Calculations on Mn3(SeO3)4 (P-1) with HSE yield a theoretical band gap of 1.85 eV.
With r²SCAN, we obtain for Na2NdBiS4 (P2/m) a volume of 24.2 Å³ per atom.
With r²SCAN, we obtain for BaScO3 (Pm-3m) an elastic constant (C11) of 236 GPa, an elastic constant (C12) of 73.0 GPa and an elastic constant (C44) of 35.8 GPa.
With r²SCAN, we obtain for Ce3Zn11 (Immm) an energy of formation of -0.33 eV per atom.
Calculations on SmTbS3 (Pnma) with r²SCAN yield a hole mass (along a) of 0.71 m_e, a hole mass (along c) of 0.98 m_e and a hole mass (along b) of 1.1 m_e.
With r²SCAN, we obtain for Sr3PdIn3Ge2 (P-62m) an interband ε2 (3 eV) of 12 and an interband ε2 (5 eV) of 4.8.
Calculations on Fe5Ni4 (I4/mmm) with r²SCAN yield a bulk modulus of 191 GPa.
With r²SCAN, we obtain for KTbP4O12 (P21) an electron density of states mass of 0.54 m_e, an effective density of conduction states at 300 K of 9.9e+18 per cm³, a distance to the next conduction band of 0.67 eV, a hole mass of 5.5 m_e, a hole density of states mass of 7.6 m_e and an effective density of valence states at 300 K of 5.3e+20 per cm³.